Calculated properties

According to PBEsol ΔSCF on r²SCAN geometries, the Cl_Se–Re_W center in 2H-WSe2 (2H polytype, at the measured lattice, charge 0, atom: Cl with 2 W at 2.50 Å, 2 Se at 3.05 Å and 1 Re at 3.15 Å, part of the defect) (remark: such values missed their lab check, which had only other elements) has a core-level Cl 2p binding-energy shift (relative to Cl on Se's site at charge +1) of -1.95 eV.
According to HSE06 ΔSCF on r²SCAN geometries, the Cl_O–Zn_Al center in corundum (Al2O3) (charge 0, atom: Cl with 3 Al at 2.13 to 2.23 Å, 1 Zn at 2.35 Å and 6 O at 2.69 to 2.75 Å, part of the defect) (remark: such values missed their lab check, which had only other elements) has a core-level Cl 2p binding-energy shift (relative to Cl on O's site at charge +1) of -0.80 eV.